Computed values

GeSi5 in P3m1, (11-20) surface, 5.9 Å film, hydrogen-capped by PBE → theoretical smallest direct gap 1.508 eV
ScAg₂(001) slab in I4/mmm, 9.0 Å thick film by LDA (remark: doubtful: it includes the strain energy of another functional's geometry) → surface energy 1.81 J/m2
TiGaSb in Fdd2 by PBEsol → energy of formation -0.41 eV/atom
CsKAs2F12 in P-1, Si substituting for As, 16.7% Si by PBEsol → lattice constant a 5.062 Å, lattice constant b 5.080 Å, lattice constant c 10.28 Å, mean distance from the doped site to its 6 nearest neighbours 1.692 Å, change in volume per atom -0.682 %
In2Al2N3As in Cm, (010) surface, 7.0 Å film by LDA → electron affinity 4.51 eV
MnCoPtNi(110) slab in Pmm2, 8.5 Å thick film by PBEsol → surface energy 2.05 J/m2
tetragonal SrTiO₃, Ni atom occupying a Ti lattice site, substituted fraction x = 1/8 by PBEsol → lattice constant a 5.471 Å, lattice constant c 7.772 Å, mean distance from the doped site to its 6 nearest neighbours 1.897 Å, change in volume per atom -1.468 %
ZnSnO3 in C2/m by HSE06@PBE → theoretical band gap 2.35 eV; vs lab value: ZnSnO3 (phase not stated): band gap 3.5 eV (1e+20 carriers per cm³)